Calculated properties

According to SCAN+rVV10, ZrAu4S4 [I-42m, No. 121] has a volume of 21.9 Å³/atom.